DFT results

compound  space group  system  theory  result
GeSi3  P-4m2  Mn on Ge's site, an ordered alloy  DD-RSH-CAM  minimum Mn–Si interatomic distance in charge state +1 2.53 angstrom; off-center displacement of Mn (charge state +1) 0.05 angstrom; minimum Mn–Si interatomic distance in charge state 0 2.51 angstrom; off-center displacement of Mn (charge state 0) 0.05 angstrom; minimum Mn–Si interatomic distance in charge state -1 2.47 angstrom; off-center displacement of Mn (charge state -1) 0.03 angstrom
beta-Si3N4  -  Mn_{i}  DD-RSH-CAM  minimum Mn–Si interatomic distance in charge state -2 2.40 angstrom; minimum Mn–Si interatomic distance in charge state -3 2.41 angstrom